crystal & method & remark & result \\
\hline
H$_2$O* → OH* + H* on the Ni/Si-terminated NiSi(010) surface (lattice parameters b < a < c) & harmonic transition-state theory on rev-vdW-DF2 & this method missed its lab check on barriers & log10 of the forward rate constant in s⁻¹ at 200 °C 12.4; log10 of the forward rate constant in s⁻¹ at 300 °C 12.5; log10 of the forward rate constant in s⁻¹ at 400 °C 12.5; log10 of the reverse rate coefficient in s⁻¹ per surface site at 300 °C, for unit coverages of the reacting species 2.6; log₁₀ of the surface reaction probability per collision from the gas phase at 300 °C 0.0 \\
H-transfer step from adsorbed CH$_3$CH$_2$C to the Mo(321) surface, CH$_3$CH$_2$C* → CH$_3$CHC* + H* & harmonic transition-state theory on rev-vdW-DF2 & this method missed its lab check on barriers & log10 of the forward rate constant in s⁻¹ at 200 °C 11.4; log10 of the forward rate constant in s⁻¹ at 300 °C 11.7; log10 of the forward rate constant in s⁻¹ at 400 °C 11.9; log10 of the reverse rate coefficient in s⁻¹ per surface site at 300 °C, for unit coverages of the reacting species 6.0 \\